{"compound": "CoMn3", "space_group": "#129", "method": "BEEF-vdW", "net magnetization [μ_B/atom]": 0.00}
{"compound": "Ag2ZnSiSe2Te2", "space_group": "#5", "system": "+2% uniaxial strain parallel to [100]", "method": "r²SCAN", "average volume per atom [A^3/atom]": 27.0}
{"compound": "Co2CuAl", "space_group": "#123", "system": "lattice fixed to that of Ru2CuAl", "method": "mBEEF", "net magnetization [μ_B/atom]": 0.67}
{"compound": "Ti2Ag3", "space_group": "#129", "method": "PET-OMat-S (machine-learned potential)", "remark": "without LO-TO splitting", "highest optical phonon frequency at Γ [cm⁻¹]": 269}
{"compound": "Mn4Ni5", "space_group": "#139", "method": "MEAM (force field)", "remark": "not the ground state", "Hill-averaged shear modulus G_H [GPa]": 60.37, "Young's modulus E in the Hill approximation [GPa]": 161.1, "elastic tensor component C11 [GPa]": 254.0, "elastic tensor component C12 [GPa]": 101.0, "elastic tensor component C13 [GPa]": 133.3, "elastic tensor component C33 [GPa]": 212.8}
{"compound": "Co5AlCu", "space_group": "#107", "method": "PET-OMat-S (machine-learned potential)", "bulk modulus K [GPa]": 171}
{"compound": "Ta2Co2Al", "space_group": "#127", "method": "r2SCAN+rVV10", "DOS within ~0.2 eV of E_F [states/eV per atom]": 0.589}
{"compound": "AlAuB4", "space_group": "P6/mmm", "method": "HSE06", "ΔH_f [eV atom⁻¹]": 0.26}
{"compound": "Sc2GaAlN4", "space_group": "#82", "system": "+3% uniaxial strain parallel to [110]", "method": "GGA-PBEsol", "E(ε) − E(0) [meV/atom]": 3.781, "uniaxial stress (+ tensile, − compressive) [GPa]": 3.074}
{"compound": "AuS2Cl", "space_group": "#20", "system": "lattice fixed to that of AuS2Br", "method": "HSE06+D3", "calculated lowest direct bandgap [eV]": 1.965}
{"compound": "ruthenium metal", "method": "PET-OMat-S (machine-learned potential)", "minimum optical phonon frequency ω_min at the Γ point (imaginary modes negative) [cm⁻¹]": 188.6}
{"compound": "SnS2", "system": "sheet, -2.4% biaxial strain in its plane", "method": "r²SCAN", "minimum optical phonon frequency ω_min at the Γ point (imaginary modes negative) [cm⁻¹]": 201.5}
{"compound": "ScSbSe3", "system": "sheet", "method": "r²SCAN", "lattice constant a [angstrom]": 3.967, "average nearest-neighbour interatomic distance [angstrom]": 2.730, "geometric thickness (center to center of the outermost atoms) [angstrom]": 6.529, "shortest Sc–neighbor distance in the first coordination shell [angstrom]": 2.622, "largest Sc–ligand distance in the first coordination shell [angstrom]": 2.878}
{"compound": "B3N2Sb", "space_group": "#42", "method": "r2SCAN+D3(BJ)", "DOS within ~0.2 eV of E_F [states/eV per atom]": 0.153}
{"compound": "C16H11ClO", "space_group": "#1", "system": "-1% equibiaxial strain in (001)", "method": "rVV10", "calculated lowest direct bandgap [eV]": 2.102}
{"compound": "Co3Cu", "space_group": "#59", "method": "EAM (force field)", "Hill-averaged shear modulus G_H [GPa]": 65.18, "Young's modulus E in the Hill approximation [GPa]": 173.6, "Poisson's ratio ν_H in the Hill approximation": 0.332, "longitudinal sound velocity v_l (polycrystalline) [km s⁻¹]": 5.410, "transverse elastic wave velocity in the polycrystal [km s⁻¹]": 2.714, "Debye temperature (elastic) [K]": 404.2}